Compound & Theory & Remark & Result \\
\hline
gas-phase oxidative addition of N2H4 to Pt(CH2CHCH2)2 to form Pt(CH2CHCH2)2(NH2)2 & ωB97X-D3(BJ) & a species has a lower, rearranged form & nitrogen–nitrogen distance for the ruptured bond in the reaction product 2.93 Å; Mayer bond order of the broken N–N bond in the product 0.00; product Pt-N bond length (bond formed by the reaction) 2.06 Å; Mayer's bond order for the new platinum-nitrogen bond in the reaction product 0.85; q_Hirshfeld(Pt) in the product 0.57 e \\
the gas-phase oxidative addition MoHCp(CO)2 + N2H4 → MoH(NH2)2Cp(CO)2 & ωB97X-D3(BJ) & - & nitrogen–nitrogen distance for the ruptured bond in the reaction product 2.71 Å; Mayer bond order of the broken N–N bond in the product 0.00; r(Mo–N) of the shorter newly formed bond in the product 2.06 Å; shorter new Mo-N bond in the product, Mayer bond order 1.03; Mo-N bond distance in the product (longer new bond) 2.07 Å; Mayer BO of the longer new Mo-N bond in the product 1.01 \\